{"compound": "formation of C2HF3⁻ and H from the weakly bound fragment complex CH2FCF2⁻ in the gas phase", "system": "parent molecule: 1,1,2-trifluoroethyl radical", "method": "ωB97M-V//ωB97X-D3(BJ)", "remark": "not checked against measurements", "dissociation energy D_0 [eV]": 4.60}
{"compound": "the gas-phase dissociation Si(CF3)F2⁺ → Si(CF3)F + F⁺", "method": "ωB97M-V//ωB97X-D3(BJ)", "remark": "not checked against measurements", "dissociation energy D_0 [eV]": 13.49}